Formula; Space group; Theory; Calculated bandgap energy [eV]
Ca4MgTe5; R-3m; DD-r²SCANH; 2.81